DFT results

Calculations on monoclinic SnPb5S2Se4 [No. 12] with DFT (r2SCAN) yield a formation energy per atom of -0.62 eV/atom.

Calculations on K2AuI [Fm-3m] with SevenNet-l3i5 (machine-learned potential) yield a formation energy per atom of -0.87 eV/atom.

With AM05, we obtain for LaNiZnGe2 [I-4m2] a formation energy per atom of -0.65 eV/atom.

Calculations on tetragonal Ti2Mo2Ru [No. 139] with SCAN (remark: doubtful: it includes the strain energy of another functional's geometry) yield a formation energy per atom of -0.50 eV/atom.